| Compound | Symmetry | Case | Functional | γ_surf [J/m²] |
|---|---|---|---|---|
| In₄AuPdSr₂ | Amm2, no. 38 | (010) surface, top layer In4AuPdSr2, then In4AuPdSr2 | r2SCAN meta-GGA | 0.88 |
| ZrCrSi | Pnma | (101) surface, ending in ZrSi over Zr | r2SCAN meta-GGA | 2.12 |
| ZnAl2O4 spinel | Fd-3m | (111) surface, ending in half a plane of Al over Zn | r2SCAN meta-GGA | 2.67 |
| Fe₂YB₂ | I4/mmm, no. 139 | (001) surface, top layer a half layer of Y, then B | r2SCAN meta-GGA | 2.30 |